Simulation summary

crystal	space group	case	method	remark	result
SiAs4Se8	F-43m	(311) surface, ending in half a plane of Se over Si and 2 As, from the bulk band edges	HSE06	-	ionization potential (IP) 5.45 eV
1T-platinum(IV) sulfide	-	Eu incorporated on the Pt sublattice	r2SCAN+rVV10 with HSE06 band edges	further charges may be stable	unpaired electron number in the q = -2 state 7
ordered In0.5Al0.5P	P-4m2	In vacancy	HSE06	-	(3+/+) charge transition level above the VBM 0.64 eV; (3+/+) charge transition level below the CBM 1.63 eV; (+/2-) charge transition level above the VBM 1.08 eV; (+/2-) charge transition level below the CBM 1.19 eV; (2-/3-) charge transition level above the VBM 1.41 eV; (2-/3-) charge transition level below the CBM 0.86 eV
delafossite RhCuO2	R-3m	Zn incorporated on the Cu sublattice, at the chemical potential limit most favorable to the defect	r2SCAN with HSE06 band edges	further charges may be stable	formation energy with the Fermi level at midgap 1.42 eV